Simulation summary

With HSE06 ΔSCF on r2SCAN+rVV10 geometries, we obtain for an N atom (bonded to 3 H, and to Hf of the surface) of intact adsorbed NH3 on a-HfO<sub>2</sub> functionalized with OH at 6.7 groups/nm² (surface coverage 0.84 nm⁻²) (remark: not checked against measurements; one small patch, and a learned potential made the glass) a nitrogen 1s core-electron binding energy shift (ΔCEBE) from N bonded to 3 H in gaseous NH<sub>3</sub> of -0.29 eV. With RPBE//rev-vdW-DF2, we obtain for CH<sub>3</sub> loss from Si(CH<sub>3</sub>)<sub>2</sub>(OC(CH<sub>3</sub>)(CHC(CH<sub>3</sub>)(O)))* to give Si(CH<sub>3</sub>)(OC(CH<sub>3</sub>)(CHC(CH<sub>3</sub>)(O)))* and CH<sub>3</sub>* on Ru(0001) (remark: not checked against measurements) a ΔE of reaction with adsorbates at infinite separation of -0.37 eV. With r2SCAN-D4//ωB97X-D3(BJ), we obtain for the gas-phase dissociative electron attachment e⁻ + MoCl5(NH2) → MoCl5 + NH2⁻ (remark: not checked against measurements) a 0 K thermochemical threshold energy of 1.02 eV. Calculations on the gas-phase reaction In(acac)3 + HF → InF(acac)2 + Hacac (acac: acetylacetonato) with transition-state theory on PBE0-D3(BJ) (remark: not checked against measurements; the saddle lies below the separated products; the barrier from the reactants' complex may be much higher) yield a log10 k<sub>eff</sub> (s⁻¹) per molecule at 100 Pa co-reactant pressure and 200 °C of 1.0, a log10 k<sub>eff</sub> (s⁻¹) per molecule at 100 Pa co-reactant pressure and 300 °C of 1.2 and a log10 k<sub>eff</sub> (s⁻¹) per molecule at 100 Pa co-reactant pressure and 400 °C of 1.3.